| compound | space group | case | method | remark | result |
|---|---|---|---|---|---|
| orthorhombic ZnBeTe₂ | Pmn2₁, no. 31 | Al_Zn center | r2SCAN+rVV10 with HSE06 band edges | - | FWHM at room temperature of the luminescence from hole capture by a centre of charge -1 0.42 eV |
| monoclinic CuSi₂P₃ | Cc, no. 9 | Si_P center, 4a site at (0.12, 0.25, 0.88) | r2SCAN with HSE06 band edges | - | acceptor ionization energy (0/−) 0.05 eV; acceptor level (0/−) below Ec 0.93 eV |
| skutterudite IrP3 | Im-3 | Se on P's site, in the growth that favours it most | r2SCAN with HSE06 band edges | - | formation energy at the VBM for charge state +1 1.23 eV; formation energy at the VBM for charge state 0 1.32 eV; formation energy at the VBM for charge state -1 1.51 eV |
| monoclinic Y₆BSe₃S₂(010) slab | C2/m, no. 12 | SeS-terminated, with 2 Y beneath | DFT-r2SCAN | - | work function 2.49 eV |
| 2H delafossite silver aluminate | - | C_O center | DD-RSH-CAM | - | donor level (+/0) above Ev 1.23 eV; donor ionization energy (+/0) 2.30 eV; acceptor ionization energy (0/−) 2.98 eV; acceptor level (0/−) below Ec 0.55 eV |
| diamond (carbon) | - | Pt_C center | r2SCAN with HSE06 band edges | - | luminescence band width at room temperature for capture of an electron by the defect with charge +1 0.39 eV |
| cubic SrPtGe(100) slab | P2₁3, no. 198 | Ge-terminated, with Sr beneath | DFT-r2SCAN | - | work function 3.44 eV |
| rhombohedral hafnium disulfide | R-3m, no. 166 | Fe_Hf center | DFT-HSE06 | - | acceptor ionization energy (0/−) 0.20 eV; acceptor level (0/−) below Ec 1.58 eV; double acceptor level (−/2−) above Ev 1.41 eV; double acceptor level (−/2−) below Ec 0.37 eV |
| huntite-type neodymium ferroborate(11-23) slab | - | terminated by 2 O, with B, a half-occupied layer of Fe, O, a half-occupied layer of O, Fe, a half-occupied layer of B, O, a half-occupied layer of O and O beneath, from the bulk band edges | DFT-HSE06 | 4f levels left out | ionisation energy 7.86 eV |
| hexagonal molybdenum mononitride | P6₃/mmc, no. 194 | neutral V_N center, nitrogen-rich environment | DFT-r2SCAN | - | formation energy before relaxation 1.46 eV; net moment change 0.0 μ_B |
| cubic U₃Ir₃Sb₄ | I-43d, no. 220 | antimony–uranium anti-site defect pair, charge: 0 | DFT-r2SCAN | Another defect let the crystal relax to a form that is 4 meV per atom lower, so the crystal may be unstable, though in a metal so small a gain may come from the sampling of k-points | formation energy of a pair of neighbouring anti-site defects 1.93 eV |
| rhombohedral CdGaAsS | R3m, no. 160 | V_Cd center, defect formation energy minimized over growth conditions | r2SCAN with HSE06 band edges | further charges may be stable | formation energy with the Fermi level at midgap 1.58 eV |
| monoclinic Ni₄B₃ | C2/c, no. 15 | dilute P impurity | DFT-r2SCAN | it replaces B; with a chemical potential of -0.23 eV for the replaced atom | solution energy referenced to the solute's elemental chemical potential 0.22 eV |
| hexagonal La₃CuSiS₇ | P6₃, no. 173 | Hᵢ center, defect formation energy minimized over growth conditions | r2SCAN with HSE06 band edges | - | formation energy with the Fermi level at midgap 1.72 eV |
| wurtzite beryllium oxide | - | Na–vacancy pair moving on the Be sublattice, triply negative | DFT-HSE06 | The guest and the vacancy have formal charges of one sign, so they may repel, and be kept together only by the definition | Em in the (0 0 1) plane 1.89 eV |
| orthorhombic La₄N₂S₃(010) slab | Pnnm, no. 58 | S-terminated, with La beneath, from the bulk band edges | DFT-r2SCAN | - | EA 3.15 eV |
| orthorhombic BaCaMgAsP | Cmc2₁, no. 36 | Al_Mg center | r2SCAN+rVV10 with HSE06 band edges | further charges may be stable | donor level (+/0) above Ev 1.29 eV; donor ionization energy (+/0) 0.02 eV |
| AgCuCdSiS4 | I-4 | Ag vacancy, in the growth that favours it most | r2SCAN with HSE06 band edges | - | formation energy at the VBM for charge state 0 1.08 eV; formation energy at the VBM for charge state -1 1.23 eV |
| orthorhombic WMoFeB₂(001) slab | Imm2, no. 44 | FeB₂-terminated, with Mo beneath | DFT-r2SCAN | - | work function 4.57 eV |
| pyrochlore Lu₂Ru₂O₇ | - | neutral V_O center, Wyckoff site 48f, x = 0.41, y = 0.12, z = 0.12, O-rich chemical potential | DFT-r2SCAN | - | formation energy before relaxation 4.75 eV |
| rhombohedral Na₂Ta₄O₁₁ | R-3c, no. 167 | Ti_Ta center, reduced coordinates (0.36, 0, 0.25), position 18e | DFT-HSE06 | - | double acceptor level (−/2−) above Ev 4.45 eV; double acceptor level (−/2−) below Ec 0.56 eV |
| orthorhombic BaGaF₅ | P2₁2₁2₁, no. 19 | electron self-trapping | DFT-r2SCAN | - | stabilisation energy of the self-trapped state 1.27 eV; Ec − Et 4.01 eV; lattice deformation energy 2.74 eV; hopping activation energy Ea 0.74 eV |
| orthorhombic Sr₅Rh₁₄B₁₀(115) slab | Fmmm, no. 69 | Sr-terminated, with 3 B beneath | DFT-r2SCAN | - | Δz of surface Sr (positive away from the slab center) 0.20 Å |
| Sr3SiO5 | P4/ncc | - | DFT-r2SCAN | - | energy above the ground-state hull 6 meV/atom; cohesive energy (E_coh) 5.91 eV atom⁻¹; crystal density 4.72 g/cm³ |